DFT results

According to PBE0-D3(BJ)/SMD//B3LYP-D4, attack of H2O2 on the oxidized molybdenum nitride surface model MoO2(OH)-NHMoO2OH in water that cleaves Mo–N and leaves O–O intact (1 M etchant, 3 more waters treated explicitly, bond from the metal to the incoming group forms first) (remark: this method missed its lab check; includes the metal's uptake of water; the metal may hold too few waters; forms with a further bridge, which can be much lower, were left out) has a Gibbs energy of the product complex relative to the separated reactants (25 °C) of -84.7 kJ/mol.